First-principles data

1. Cu(110) + 2.8 I/nm² (adsorbed on the bare surface), reaction HI(g) → I(surface) + 1/2 H2(g), surface area of 0.72 nm² per cell: r2SCAN+rVV10 (remark: this method missed its lab check) average reaction energy from zero to this coverage -2.26 eV
2. Cl-passivated Si(111) slab, one Cl per top Si atom, with 6.9 Cl per square nanometre adsorbed on it, reaction 1/2 Cl2(g) → Cl(surface), surface area of 1.15 nm² per cell: RPA@PBEsol//r2SCAN+rVV10 (remark: r2SCAN+rVV10 missed its lab check on metals; a rebuilt layer, which a real surface needn't reach) average reaction energy from zero to this coverage -1.11 eV
3. Mo(110) + 3.6 F/nm² (adsorbed on the bare surface), reaction HF(g) → F(surface) + 1/2 H2(g), surface area of 0.84 nm² per cell: r2SCAN+rVV10 (remark: this method missed its lab check) average reaction energy from zero to this coverage -1.55 eV
4. initially bare amorphous HfO2, after adsorbing 5.0 HF per nm², reaction HF(g) → HF(surface, split or whole), 1.20 nm² cell: r2SCAN+rVV10 (remark: not checked against measurements; a rebuilt layer, which a real surface needn't reach; one patch of a glass that a learned potential made) average reaction energy from zero to this coverage -1.93 eV, mean ΔE$_{rxn}$ from 2.5 nm⁻² up to this coverage -1.64 eV
5. a-Si$_{3}$N$_{4}$ with mixed NH$_{2}$/NH termination (restructured, 3.4 NH$_{2}$ groups/nm² exchanged for F), reaction NH2(surface) + 1/2 F2(g) → F(surface) + 1/2 N2(g) + H2(g), surface area of 1.16 nm² per cell: RPBE//r2SCAN+rVV10 (remark: not checked against measurements; its edge-sharing tetrahedra may be unusually reactive; one patch of a glass that a learned potential made) average reaction energy from zero to this coverage -2.86 eV
6. AlN (0001) face bearing NH$_{3}$ on one in four first-layer Al atoms and NH$_{2}$ on all the others, once F has displaced 1.0 NH$_{2}$/nm², reaction NH2(surface) + 1/2 F2(g) → F(surface) + 1/2 N2(g) + H2(g), surface area of 1.00 nm² per cell: HSE06//r2SCAN+rVV10 (remark: not checked against measurements; the polar slab has an unscreened field) average reaction energy from zero to this coverage -3.55 eV
7. initially bare Si0.5Ge0.5(100), with buckled dimers (p(2×2)), after adsorbing 9.8 Br per nm², reaction 1/2 Br2(g) → Br(surface), surface area of 1.23 nm² per cell: RPBE//r2SCAN+rVV10 (remark: r2SCAN+rVV10 missed its lab check on metals; a rebuilt layer, which a real surface needn't reach; one random arrangement of the alloy) average reaction energy from zero to this coverage -1.19 eV, mean ΔE$_{rxn}$ from 8.2 nm⁻² up to this coverage -0.39 eV
8. initially bare (110)-oriented rutile TiO$_{2}$ after replacement of 1.7 × 10¹⁴ O atoms/cm² with 2 Br per atom removed, reaction O(surface) + 2 HBr(g) → 2 Br(surface) + H2O(g), surface area of 1.15 nm² per cell: rev-vdW-DF2//r2SCAN+rVV10 (remark: not checked against measurements; a rebuilt layer, which a real surface needn't reach; sensitive to the slab's thickness) average reaction energy from zero to this coverage -1.08 eV, mean ΔE$_{rxn}$ from 0.9 nm⁻² up to this coverage -1.00 eV
9. initially bare Ru(0001), after adsorbing 7.9 F per nm², reaction 1/2 F2(g) → F(surface), 0.76 nm² cell: r2SCAN+rVV10 (remark: this method missed its lab check) average reaction energy from zero to this coverage -3.27 eV, mean ΔE$_{rxn}$ from 5.3 nm⁻² up to this coverage -3.16 eV
10. HCl/Ge(100) at a coverage of 4.7 HCl per nm², starting from the clean p(2×2) buckled-dimer surface, reaction HCl(g) → HCl(surface, split or whole), surface area of 1.28 nm² per cell: r2SCAN+rVV10 (remark: this method missed its lab check on metals; a rebuilt layer, which a real surface needn't reach) average reaction energy from zero to this coverage -1.50 eV, mean ΔE$_{rxn}$ from 3.1 nm⁻² up to this coverage -0.50 eV
11. 4H-SiC(0001), with one H on each top Si atom, after adsorbing 4.1 H per nm², reaction H(g) → H(surface), surface area of 0.98 nm² per cell: r2SCAN+rVV10 (remark: this method missed its lab check on metals; a rebuilt layer, which a real surface needn't reach; on the hexagonally stacked one of this polytype's two terraces) average reaction energy from zero to this coverage -1.87 eV
12. Pt(111) + 15.0 H/nm² (adsorbed on the bare surface), reaction 1/2 H2(g) → H(surface), surface area of 0.80 nm² per cell: RPBE//r2SCAN+rVV10 (remark: r2SCAN+rVV10 missed its lab check; a rebuilt layer, which a real surface needn't reach; r2SCAN+rVV10's magnetism here may be an artefact) average reaction energy from zero to this coverage -0.26 eV, mean ΔE$_{rxn}$ from 11.2 nm⁻² up to this coverage -0.26 eV
13. Al(110) + 4.4 Cl/nm² (adsorbed on the bare surface), reaction Cl(g) → Cl(surface), surface area of 0.90 nm² per cell: rev-vdW-DF2//r2SCAN+rVV10 (remark: r2SCAN+rVV10 missed its lab check) average reaction energy from zero to this coverage -3.72 eV
14. HF-covered hydroxylated α-Al$_{2}$O$_{3}$(0001) (bridging OH 15.3 nm⁻², HF 0.7 nm⁻²), reaction HF(g) → HF(surface, split or whole), surface area of 1.37 nm² per cell: r2SCAN+rVV10 (remark: not checked against measurements; a rebuilt layer, which a real surface needn't reach) average reaction energy from zero to this coverage -1.37 eV
15. initially bare TiN(100), after adsorbing 5.6 O per nm², reaction 1/2 O2(g) → O(surface), 0.71 nm² cell: rev-vdW-DF2//r2SCAN+rVV10 (remark: not checked against measurements; a rebuilt layer, which a real surface needn't reach) average reaction energy from zero to this coverage -3.13 eV, mean ΔE$_{rxn}$ from 2.8 nm⁻² up to this coverage -3.37 eV
16. initially bare CoSi2(111), ending in a Si-Co-Si trilayer, after adsorbing 16.4 H per nm², reaction 1/2 H2(g) → H(surface), surface area of 1.10 nm² per cell: rev-vdW-DF2//r2SCAN+rVV10 (remark: not checked against measurements) average reaction energy from zero to this coverage -0.22 eV, mean ΔE$_{rxn}$ from 12.8 nm⁻² up to this coverage 0.09 eV